Calculated properties

With optB88-vdW//rev-vdW-DF2, we obtain for the reaction SiHC(CH3)(NCH3)2* → Me-amd* + SiH* on Ni(111) (Me-amd: N,N'-dimethylacetamidinate) (remark: not checked against measurements) an energy change of the surface reaction, each species adsorbed on its own of -1.58 eV.
Calculations on Ni(CH₃)Cl* → NiCl* + CH₃* on Al-terminated Ni₂Al₃(10-11) with r2SCAN+rVV10//rev-vdW-DF2 (remark: this method puts whole depositions too far uphill) yield an energy change of the surface reaction, each species adsorbed on its own of -0.28 eV.
With RPBE//rev-vdW-DF2, we obtain for the elementary step CH₃CH₂I* ⟶ CH₃CHI* + H* on a Rh(111) surface precovered with hexafluoroacetylacetonate at 1.3 nm⁻² (1.57 nm² cell, hfac: hexafluoroacetylacetonate) (remark: not checked against measurements) an energy change of the surface reaction, each species adsorbed on its own of 0.18 eV.
Calculations on H₂O(a) → OH(a) + H(a) on the Ir(100) facet with rev-vdW-DF2 (remark: not checked against measurements) yield an energy change of the surface reaction, each species adsorbed on its own of -0.44 eV.